First-principles data

Compound & Space group & Case & Method & Result \\
\hline
B3 aluminum antimonide & - & neutral Al-on-Sb antisite, calculated in a cell of 32 atoms & PBE+D4 & largest local magnetic moment (spin contribution) 0.000 μB \\
Al2In2BAs5 & Cm & - & DFT-PBEsol & average electron effective mass 0.08 m0 \\